Computed values

Q: What does RPBE give for tungsten at the coincidence-lattice interface of ruthenium (0001) with the nitrogen-terminated (111) face of TiN (one solute atom per 1.01 nm², matched at 16:13 surface cells, rotated by 13.9°, TiN strained by 0.3% and 0.3%) (remark: the same calculation in r2SCAN missed its lab check; an idealized interface, with no sites tried inside the TiN)?
A: The solute-induced change in the work of separation per solute atom in the Rice-Wang model, solute on the Ru side after fracture (negative = embrittling) is 0.47 eV.

Q: What does GGA-PBEsol give for Ge segregant at the Σ3 (112)[1-10] STGB in bcc Mo (one solute atom per 0.73 nm²) (remark: only its sign in r2SCAN was checked against measurements)?
A: The Rice-Wang ΔW_sep per solute, most favorable free-surface site on either side of the fracture (< 0 embrittling) is -1.61 eV.